DFT results

Compound & Symmetry & Functional & Remark & Formation energy [eV/atom] \\
\hline
Ga$_{2}$AlN$_{3}$ & #146 & PBE+D3(BJ) & - & -1.01 \\
NaBiTe2 & R-3m & MACE-MPA-0 (machine-learned potential) & - & -0.58 \\
GeSn4C & P3m1 & vdW-DF-cx & - & 0.52 \\
SnZn2SeTe2 & Cm & DFT-LDA & doubtful: it includes the strain energy of another functional's geometry & -0.27 \\
TiMo$_{3}$CN$_{3}$ & #156 & LAK & doubtful: it includes the strain energy of another functional's geometry & -0.66 \\
Ga$_{3}$Al$_{2}$As$_{2}$Sb$_{3}$ & #8 & PET-OMat-S (machine-learned potential) & - & -0.23 \\
MoHfS$_{4}$ & #65 & PET-OMat-S (machine-learned potential) & - & -0.86 \\
InLi$_{3}$H$_{8}$N$_{4}$ & #82 & WC & doubtful: it includes the strain energy of another functional's geometry & -0.37 \\
NbAsI & #187 & GGA-PBE & doubtful: it includes the strain energy of another functional's geometry & -0.14 \\
LaIrSi3 & I4mm & SevenNet-0 (machine-learned potential) & - & -0.86 \\
NiPt$_{2}$ & #225 & GGA-PBE & - & 0.22 \\
Hg$_{2}$PbP$_{2}$ & #63 & GGA-PBEsol & - & 0.08 \\
Sc$_{2}$GaN$_{3}$ & #123 & PET-MAD-S 1.6 (machine-learned potential) & - & -1.50 \\
Ca2TiZrO6 & P4/mmm & SevenNet-0 (machine-learned potential) & - & -3.09 \\
SnMoSe$_{2}$S$_{2}$ & #187 & PBE+D3(BJ) & - & -0.39 \\
Ru$_{2}$Ni$_{3}$Zn & #123 & vdW-DF2 & doubtful: it includes the strain energy of another functional's geometry & 0.11 \\